Within PBEsol ΔSCF on HSE06 geometries, an In atom (bonded to 1 H at 1.92 Å and 5 O at 2.06 to 2.40 Å; bonded to the added H; 6.3 Å into the amorphous InGaZnO4 from the interface) at an O vacancy with added 2 H (charge +2; 6.8 Å into the amorphous InGaZnO4 from the interface) in a stack of bilayer of a-Al<sub>2</sub>O<sub>3</sub> on top of a-InGaZnO<sub>4</sub> (remark: atoms' shifts narrowly missed their lab check; one small model of the interface; includes a wider rearrangement of the stack; atoms move off their sites) is found to have an E<sub>B</sub> − ⟨E<sub>B</sub>⟩ for In 3d (average taken inside the amorphous InGaZnO<sub>4</sub> without the defect) of 0.76 eV, an indium 3d chemical shift excluding final-state screening, referred to the average photoemission line inside the amorphous InGaZnO<sub>4</sub> film without the defect of 0.85 eV and an In 3d final-state shift, referenced to the mean peak position in the interior of the pristine amorphous InGaZnO<sub>4</sub> of -0.09 eV.
Within r²SCAN+rVV10//rev-vdW-DF2, the reaction SiH2I2* → SiH2I* + I* on Ni/Si-terminated NiSi(111) precovered with 7.8 Ni per nm² (1.16 nm² cell) (remark: the same calculation in rev-vdW-DF2 missed its lab check on clean surfaces' barriers; a bond is so stretched that an adsorbate may be little more than its pieces; the path may rise further; only an estimate, as no saddle converged; further bonds break past the saddle) is found to have a reverse activation energy relative to the separately adsorbed products of 0.43 eV.
Within r²SCAN with HSE06 band edges, Zn on Zr's site in ZrO2 in Pca21 (with the pure elements as reservoirs) (remark: not checked against measurements) is found to have a formation energy with the Fermi level at midgap of 7.31 eV and a q minimizing the formation energy E<sub>f</sub>(q) at E<sub>F</sub> = E<sub>g</sub>/2 above the VBM of -2 e.
the gas-phase oxidative addition Ru(Me-amd)2(CO) + HI → RuH(Me-amd)2I(CO) (Me-amd: N,N'-dimethylacetamidinate) was studied in transition-state theory with Eckart tunneling on PW6B95-D3(BJ)//ωB97X-D3(BJ) (remark: the same calculation in ωB97M-V missed its lab check on rates; in ωB97M-V at 300 °C it's limited by collisions, so only an upper bound; overstated, as the saddle lies below the reactants; may be far slower at low pressure), where its base-10 logarithm of the limiting high-pressure rate constant k<sub>∞</sub> in cm³ molecule⁻¹ s⁻¹ at 100 °C equals -9.6, its base-10 logarithm of the limiting high-pressure rate constant k<sub>∞</sub> in cm³ molecule⁻¹ s⁻¹ at 200 °C equals -9.6, its base-10 logarithm of the limiting high-pressure rate constant k<sub>∞</sub> in cm³ molecule⁻¹ s⁻¹ at 300 °C equals -9.7 and its base-10 logarithm of the limiting high-pressure rate constant k<sub>∞</sub> in cm³ molecule⁻¹ s⁻¹ at 400 °C equals -10.1.